{"compound": "bare Ru(0001)", "system": "tricarbonyl(trimethylenemethane)ruthenium adsorbed on a full inhibitor layer of butylsilane (bound by SiH3(nBu) → SiC4H10* + H2; 6.3 per nm²), 1.57 nm² cell", "method": "optB88-vdW//r2SCAN+rVV10", "remark": "not checked against measurements; the reference layer relaxed to a lower form", "molecular adsorption energy, E(surface + molecule) − E(surface) − E(molecule) [eV]": -0.49}
{"compound": "non-crystalline Al2O3 with an areal fluorine density of 7.2 atoms nm⁻²", "system": "reaction Ru(tmm)(CO)3 → Ru(tmm)(CO)2* + CO (Ru(tmm)(CO)3 = tricarbonyl(trimethylenemethane)ruthenium) at a full inhibitor layer of aniline (bound by aniline → aniline*; 0.9 per nm²), 1.11 nm² cell", "method": "optB88-vdW//r2SCAN+rVV10", "remark": "not checked against measurements; one patch of a glass that a learned potential made; the slab has a lower form", "ΔE_rxn (separated reactants → adsorbed products) [eV]": 0.68, "reaction energy between isolated reactants and isolated products [eV]": 0.96}
{"compound": "monoclinic HfO2(001) (aminated, bridging NH2: 3.8 nm⁻², bridging OH: 3.8 nm⁻²)", "system": "reaction N-H* + MoO2Cl2 → N-MoO2Cl* + HCl, 1.06 nm² cell, gas at 10 Pa", "method": "transition-state theory on HSE06-D3(BJ)//r2SCAN+rVV10", "remark": "r2SCAN+rVV10 missed its lab check on sticking probabilities; a higher saddle may lie on the way; the slab has a lower form", "log10(net TOF / s⁻¹) at 150 °C, without competing reactions": -0.8, "log10(net TOF / s⁻¹) at 250 °C, without competing reactions": 1.8, "log10(net TOF / s⁻¹) at 350 °C, without competing reactions": 3.4, "log10(net TOF / s⁻¹) at 450 °C, without competing reactions": 4.0}
{"compound": "clean Cu(111) surface", "system": "reaction HfCl4 → HfCl3* + Cl* at a full inhibitor layer of benzoic acid (bound by PhCOOH → C7H5O2* + ½ H2; 5.4 per nm²), 1.48 nm² cell", "method": "rev-vdW-DF2//r2SCAN+rVV10", "remark": "not checked against measurements; includes a rearrangement of the surface; the inhibitors move aside, over an unknown barrier", "ΔE_rxn (separated reactants → adsorbed products) [eV]": -0.10}